Computed values

With GGA-PBE, we obtain for cubic W2CsN6 [Fd-3m] (constrained to the CsW2O6 lattice) a DOS within ~0.4 eV of E_F of 0.941 states/eV per atom.